Computed values

Task: estimate the LDA result for MoSe₄Ta [Cm].
Answer: enthalpy of formation -0.75 eV/atom

Task: estimate the GGA-PBE result for gallium(III) phosphide (GaP) [R3̄m].
Answer: enthalpy of formation -0.30 eV/atom
Experiment gives GaP (F-43m) a formation enthalpy of -24 kcal/mol, or -0.52 eV/atom (298 K).

Q: What does MACE-MPA-0 (machine-learned potential) give for SnSSe [P1]?
A: The enthalpy of formation is -0.32 eV/atom.

Task: estimate the PET-OMat-S (machine-learned potential) result for Si₄TaTi [Pmma].
Answer: enthalpy of formation -0.42 eV/atom

Q: What does r²SCAN+D4 give for Cs6TeSF2 [Fm-3m]?
A: The enthalpy of formation is -1.88 eV/atom.

Task: estimate the rev-vdW-DF2 result for Ge₂NiPt [Pmn2₁] (remark: doubtful: it includes the strain energy of another functional's geometry).
Answer: enthalpy of formation -0.38 eV/atom

Q: What does GGA-PBEsol give for Al₂As₂In₃P₃ [Cm]?
A: The enthalpy of formation is -0.32 eV/atom.

Q: What does PET-OMat-S (machine-learned potential) give for CuGe₃PdSi [R3m]?
A: The enthalpy of formation is -0.02 eV/atom.

Task: estimate the MACE-MPA-0+D3(BJ) (machine-learned potential) result for Mg₄O₈SiSn [F4̄3m].
Answer: enthalpy of formation -2.72 eV/atom

Task: estimate the MACE-MPA-0 (machine-learned potential) result for O₃TeZn₄ [P4̄3m].
Answer: enthalpy of formation -1.10 eV/atom

Task: estimate the GGA-PBEsol result for GeO₁₆Si₆Sn [C2].
Answer: enthalpy of formation -2.51 eV/atom

Q: What does GGA-PBE give for Zn3SSe2 [R3] (remark: doubtful: it includes the strain energy of another functional's geometry)?
A: The enthalpy of formation is -0.72 eV/atom.

Task: estimate the SevenNet-l3i5+D3(BJ) (machine-learned potential) result for BeLiP [P4/nmm].
Answer: enthalpy of formation -0.63 eV/atom

Q: What does MACE-MPA-0+D3(BJ) (machine-learned potential) give for BiLaOSe₂ [P4/nmm]?
A: The enthalpy of formation is -1.87 eV/atom.

Q: What does GGA-PBE give for Bi₂Sb₂SeTe₅ [Cm]?
A: The enthalpy of formation is -0.20 eV/atom.

Task: estimate the GGA-PBE result for an isolated sheet of MoNbS₄ [Cm] (1L nanosheet) (remark: doubtful: it includes the strain energy of another functional's geometry).
Answer: enthalpy of formation -0.95 eV/atom

Q: What does r²SCAN give for B11 AgZr?
A: The enthalpy of formation is -0.13 eV/atom.

Q: What does LDA give for Li₂NbS₆Ta [R3] (remark: doubtful: it includes the strain energy of another functional's geometry)?
A: The enthalpy of formation is -1.16 eV/atom.

Q: What does optB86b-vdW give for ordered InAs₀.₂₅P₀.₇₅ [Cm] (remark: doubtful: it includes the strain energy of another functional's geometry)?
A: The enthalpy of formation is -0.18 eV/atom.

Task: estimate the GGA-PBE result for Co₄Cu₇Si [P4̄3m].
Answer: enthalpy of formation 0.51 eV/atom

Q: What does LDA give for Ga₄In₂La [Cmm2] (remark: doubtful: it includes the strain energy of another functional's geometry)?
A: The enthalpy of formation is -0.33 eV/atom.

Task: estimate the LDA result for CHfW [P3m1] (remark: doubtful: it includes the strain energy of another functional's geometry).
Answer: enthalpy of formation -0.45 eV/atom

Q: What does GGA-PBE give for Ba₂Ge [Pnma]?
A: The enthalpy of formation is -0.49 eV/atom.

Q: What does LDA give for C₉Ge₅SiSn₃ [P31m]?
A: The enthalpy of formation is 0.54 eV/atom.

Q: What does GGA-PBE give for Rb2PtC2 [P-3m1]?
A: The enthalpy of formation is -0.12 eV/atom.

Task: estimate the PBEsol+D3(BJ) result for AsClLuTl [R3m] (remark: doubtful: it includes the strain energy of another functional's geometry).
Answer: enthalpy of formation -1.17 eV/atom

Task: estimate the PET-OMAD-S (machine-learned potential) result for C₆Ta₃V₂W [P6̄].
Answer: enthalpy of formation -0.06 eV/atom

Task: estimate the r²SCAN result for Co₆GeMgSi₅ [P6̄m2].
Answer: enthalpy of formation -0.29 eV/atom

Q: What does PET-OMat-S (machine-learned potential) give for Co₄Fe₄Mn₃Si₄V [P4̄3m]?
A: The enthalpy of formation is -0.43 eV/atom.

Q: What does GGA-PBEsol give for an isolated sheet of SnTe₅ (remark: doubtful: it includes the strain energy of another functional's geometry)?
A: The enthalpy of formation is 0.16 eV/atom.

Task: estimate the LDA result for nisbite (nickel diantimonide) (remark: doubtful: it includes the strain energy of another functional's geometry).
Answer: enthalpy of formation -0.24 eV/atom
As measured, NiSb2 (Pnnm) has a formation enthalpy of -74.1 kJ/mol (ε).

Task: estimate the LDA result for BrGaS [Pmmn].
Answer: enthalpy of formation -0.94 eV/atom